r2SCAN+rVV10 run on BaCoS2O8 (space group C2/m), neutral Co interstitial, 36-atom cell finished: total spin moment per cell = 10 Bohr magnetons, max. atomic spin moment m_s = 2.382 Bohr magnetons
PET-MAD-S 1.6 (machine-learned potential) run on SrAgAl2Si (space group Imm2, #44) finished: minimum optical phonon frequency ω_min at the Γ point (imaginary modes negative) = 68.57 1/cm
r²SCAN run on (100) K3F2Br surface (space group Immm, #71), thickness t = 8.5 Å finished: surface energy = 0.31 J m-2
r2SCAN+D3(BJ) run on (110) ZnCN2 surface (space group I-42d, #122), thickness t = 9.3 Å finished: IP = 6.33 eV
GGA-PBEsol run on Ca2MnAlO5 (space group Ima2, #46) (remark: doubtful: it relaxed to a cell whose proportions differ from the given one's by over 8%) finished: electronic density of states near the Fermi level (within about 0.4 eV) = 0.090 states/eV per atom, spin polarisation of the electronic states near the Fermi level = 75.67 %, max. atomic spin moment m_s = 3.307 Bohr magnetons
PET-OMAD-S (machine-learned potential) run on V5Al3 (space group I4/mmm) finished: average volume per atom = 13.7 Å³/atom
r²SCAN run on W2PtPd3, (110)-oriented slab, about 9 Å thick, orientation given in the ordered crystal's axes, with silver in place of the outermost palladium finished: electronic density of states near the Fermi level (within about 0.2 eV) = 0.549 states/eV per atom
r²SCAN run on Pt4S3Se5, Bi substituting for Pt (site 4 of 4) in a sheet, 8.33% Bi finished: theoretical largest spacing between adjacent energy levels near the Fermi level = 0.734 eV, theoretical energy gap between occupied and unoccupied states = 0.302 eV
SCAN+rVV10 run on Ni3Ge (space group I4/mmm, #139) finished: electronic density of states near the Fermi level (within about 0.2 eV) = 0.660 states/eV per atom, average electron speed at the Fermi level = 3.694 10⁵ m/s
HSE run on MgLaAg2 (space group P63/mmc), (10-10) surface, 12.5 Å film finished: WF = 3.00 eV
r2SCAN-L run on BeCd3Te3Se (space group R3m) finished: theoretical E_g = 1.32 eV
HISS run on Ag5Al4 (space group I4/mmm), (110) surface, 12.3 Å film finished: WF = 4.48 eV
GGA-PBEsol run on Na2LiRh3S6 (space group R-3, #148) finished: electron effective mass m* = 0.37 m_e
GGA-PBEsol run on double perovskite Ca2FeSbO6 (remark: not the ground state) finished: max. atomic spin moment m_s = 3.892 Bohr magnetons
GGA-PBEsol run on Pt2B (space group P63/mmc, #194), lithium substituting for platinum (Li_Pt), site fraction 1/16 finished: substitution energy E_sub = -0.70 eV
r²SCAN run on LiSrMgSiN3 (space group C2/m) finished: formation enthalpy = -1.19 eV per atom